How well do first-principles methods describe NpNi2Si2 (I4/mmm)?

Lattice constant c: calculated: PBEsol 9.613 Å | expt.: 9.466 Å (ThCr2Si2 type)
Lattice constant a: calculated: PBEsol 3.868 Å | expt.: 3.935 Å (ThCr2Si2 type)